ThMnCoGe$_2$ (I-4m2, tetragonal) | r2SCAN | volume: 18 Å^3/atom
Y$_3$SiTe$_6$ (P-1, triclinic) | r2SCAN+rVV10 | volume: 34 Å^3/atom